Ba2 Bi1 Ca2 S1 Sb1 [I4mm], (100) facet, slab thickness = 10.4 Å | DFT-HSE06 | E_vac − E_CBM 1.79 eV
Ba3Pd2Ga2 [Immm] | PET-OMAD-S (machine-learned potential) | arithmetic mean of the Voigt and Reuss shear moduli 8.89 GPa | Young's modulus (Voigt–Reuss–Hill average) 24.74 GPa | Voigt-Reuss-Hill Poisson ratio ν_VRH 0.391 | v_L (polycrystal) 2.812 km s⁻¹ | transverse sound velocity v_t of the polycrystalline aggregate 1.189 km s⁻¹ | Θ_D (elastic) 130.5 K
As2 Cu1 Ga3 Se2 [P-4m2], Ge on the As site, site fraction 1/8 | SCAN+rVV10 (remark: doubtful: it includes the strain energy of another functional's geometry) | substitutional energy 0.90 eV
Pd6Ga8Al [R-3], neutral Pd vacancy, 30-atom cell, from the pure elements | DFT-PBEsol | defect formation enthalpy ΔH_f 1.88 eV
pyrite-type lead dioxide, Zn on the Pb site, dopant: Zn, 25% | MS0 (remark: doubtful: the moment doesn't fit the electron count, so bands are partly filled on this k-mesh) | computed HOMO-LUMO gap 0.000 eV
La2 Sc1 [R32], K on the La site (next to 6 La and 6 Sc), site fraction 1/16 | DFT-r2SCAN | substitutional energy 1.69 eV
Ni4 Pd1, (100)-oriented film, approximately 7 Å thick, {211} in cubic notation, with iron replacing the outermost nickel | DFT-PBEsol | net magnetic moment μ 1.03 Bohr magnetons per atom
ilmenite-type CuVO3 [R-3] | DFT-r2SCAN | cell parameter a 4.936 Å | cell length c 14.07 Å
CrZrCN [R3m], (11-20) surface, 6.3 Å film | HSE12s (remark: not the ground state; doubtful: this k-mesh is coarse for a metal) | workfunction 3.16 eV
V (vanadium), (111)-oriented film, ca. 8 Å thick, outermost vanadium exchanged for tungsten | DFT-HSE06 | computed E_gap 0.00 eV
N1 Ti3 Zn2 [P4132], neutral Zn vacancy, supercell size: 24 atoms | DFT-HSE06 | density of states N(E) averaged over approximately E_F ± 0.4 eV 0.668 states/eV per atom
Ga2NAs [R3m], neutral Ga vacancy (4-fold site), 28-atom cell, from the pure elements | DFT-PBEsol | defect formation enthalpy ΔH_f 0.48 eV
ordered Mg0.125Zn0.875S [P3m1] | DFT-r2SCAN | cell parameter a 7.662 Å | cell length c 6.272 Å
Ge5 La8 Pt1 [I-4], neutral Ge vacancy (site 2 of 2), supercell size: 28 atoms | MS0 | computed HOMO-LUMO gap 0.000 eV
CsSrBr3 (cesium strontium bromide) [R-3], (11-20) facet, slab thickness = 8.1 Å | DFT-HSE06 | E_surf 0.15 J m-2
A15 niobium-germanium, Y on the Nb site, site fraction 1/24 | mBEEF (remark: doubtful: the average over energy may be far from the value at the Fermi level itself, and can even change the other way) | density of states N(E) averaged over approximately E_F ± 0.4 eV 1.000 states/eV per atom